[HSE06+D3] PbMnBr4 (space group P2/m): volume = 32.1 Å³ per atom
[r2SCAN] YInSn (space group P3m1): volume = 27.5 Å³ per atom
[r2SCAN] MgLa2Y (space group I-4m2): volume = 32.6 Å³ per atom
[PBEsol] Co3In (space group Pm-3m): volume = 12.6 Å³ per atom
[PBEsol] Ca2La2Ir8As5P3 (space group Imm2): volume = 18.2 Å³ per atom
[LDA] Sc4CSe3 (space group I4/mmm): volume = 17.6 Å³ per atom
[HSE06] Ba12AlZn2 (space group I4/m): volume = 52.8 Å³ per atom
[PBEsol] MoIr6Ga (space group P4/mmm): volume = 14.1 Å³ per atom
[r2SCAN] Zr4PtCu (space group I422): volume = 19.6 Å³ per atom
[PBEsol] SrBiF5 (space group C2/c): volume = 14.3 Å³ per atom
[r2SCAN+rVV10] ULa2O6 (space group P-3m1): volume = 14.3 Å³ per atom
[r2SCAN] Fe13Ge3 (space group Pm-3m): volume = 12.0 Å³ per atom